PBEsol+DMFT run on trigonal CaRh2O6 (P-31m, No. 162), with the lattice vectors of SrRh2O6 finished: theoretical energy band gap = 0.0 eV
PBEsol run on orthorhombic Si13C (Imm2, No. 44), at p = 5 GPa finished: theoretical energy band gap = 0.0 eV
HSE12s run on cubic SrSnO3 (Pm-3m) finished: theoretical energy band gap = 3.5 eV [experiment: SrSnO3 (orthorhombic, Pnma): optical gap = 3.88 eV (powder, UV-Vis reflectance)]
optB86b-vdW run on FeB-type ZrGe finished: theoretical energy band gap = 0.0 eV [experiment: band gap = 0 eV (metallic, no gap)]
PBEsol+D3(BJ) run on triclinic C6H17SbN2O5 (P-1, No. 2), with the lattice vectors of C6H17AsN2O5 finished: theoretical energy band gap = 2.6 eV
LDA run on SnSb2Te4 (R-3m), at 3 GPa finished: theoretical energy band gap = 0.0 eV
r²SCAN run on BaCuSO (Pmmm) finished: theoretical energy band gap = 0.0 eV
HSE06 run on tetragonal Hg2ZnTe3 (I4/mmm, No. 139) finished: theoretical energy band gap = 0.0 eV
PBEsol run on monoclinic Al6N3As2Sb (Cm, No. 8) finished: theoretical energy band gap = 0.0 eV
HSE06 run on trigonal Fe3CoPdIr (P3m1, No. 156) finished: theoretical energy band gap = 0.0 eV
TASK run on hexagonal RbKNaSb (P-6m2, No. 187) finished: theoretical energy band gap = 2.1 eV
PBEsol+DMFT run on Fe3Cu (Pm-3m) finished: theoretical energy band gap = 0.0 eV
HSE06 run on In2Ge2O7 (Fd-3m), +2.4% uniaxial strain along [110], other dimensions held finished: theoretical energy band gap = 2.9 eV [experiment: unstrained In2Ge2O7 (C2/m): band gap = 4.43 eV]
PBEsol+D3(BJ) run on orthorhombic C4H6N2S2Ge (Pmmn, No. 59), with the lattice vectors of C4H6N2S2Sn finished: theoretical energy band gap = 3.5 eV
MS0 run on monoclinic C4H12Br4CuN2 (C2/c, No. 15), at p = 12 GPa finished: theoretical energy band gap = 0.9 eV
HSE06 run on orthorhombic WInO4 (Cmmm, No. 65), +1% uniaxial deformation along [010] finished: theoretical energy band gap = 0.0 eV
BEEF-vdW run on HfTi2Cu4Si4 (Imm2) finished: theoretical energy band gap = 0.0 eV
HSE06 run on cubic Cu3AsSe4 (P-43m, No. 215), -3% uniaxial deformation along [001] finished: theoretical energy band gap = 0.0 eV [experiment: unstrained Cu3AsSe4 (I-42m): band gap = 0.88 eV (298 K)]
rev-vdW-DF2 run on TiCo (Pm-3m), +2% biaxial strain in the (110) plane, other dimensions held finished: theoretical energy band gap = 0.0 eV [experiment: unstrained TiCo (Pm-3m): band gap = 0 eV (a metal, no gap)]
r²SCAN run on monoclinic LuNbSe4 (C2/c, No. 15) (remark: doubtful: the gap is so narrow that the bands may be crossed or inverted) finished: theoretical energy band gap = 0.0 eV
TASK run on monoclinic ordered Ge3Sn0.5Si1.5C3 (Pm, No. 6), under biaxial strain of +2% in the (001) plane, other dimensions fixed finished: theoretical energy band gap = 0.6 eV
WC run on SnSiO4 (Cmmm) finished: theoretical energy band gap = 2.1 eV
PBEsol+DMFT run on tetragonal ScNbBi (I4/mmm, No. 139), with the lattice vectors of ScZrBi finished: theoretical energy band gap = 0.0 eV
HSE06+D3 run on monoclinic ZrPt2Se6 (C2/m, No. 12), +2.4% equibiaxial strain in (001) finished: theoretical energy band gap = 1.0 eV
r2SCAN+SOC run on monoclinic ordered Hf0.75Ti0.25RhSi (Pm, No. 6) finished: theoretical energy band gap = 0.0 eV
rMGGAC run on trigonal ordered ZrS1.25Se0.5Te0.25 (P3m1, No. 156) finished: theoretical energy band gap = 0.0 eV
HSE06+D3(BJ) run on monoclinic C2H6N4Se2 (P21/c, No. 14), +1% equibiaxial strain in (001) finished: theoretical energy band gap = 2.1 eV
DSH run on NaO2Br (C2/c) finished: theoretical energy band gap = 5.1 eV
HSE06 run on monoclinic ordered Cu2Si0.5Ge0.5Te3 (Cm, No. 8), under biaxial strain of -2.4% in the (100) plane, other dimensions fixed finished: theoretical energy band gap = 0.0 eV
GW (G0W0@r2SCAN) run on orthorhombic La3NbO7 (Pnma, No. 62), -2.4% equibiaxial strain in (100) finished: theoretical energy band gap = 4.6 eV [experiment: unstrained La3NbO7 (phase not stated): band gap = 3.9 eV (powder)]
AM05+SOC run on cubic TiRuFeAl (F-43m, No. 216) finished: theoretical energy band gap = 0.0 eV
HSE06 run on chalcopyrite ZnSnSb2, under biaxial strain of -3% in the (110) plane, other dimensions fixed finished: theoretical energy band gap = 0.6 eV [experiment: unstrained ZnSnSb2 (chalcopyrite, I-42d): band gap = 0.4 eV (298 K)]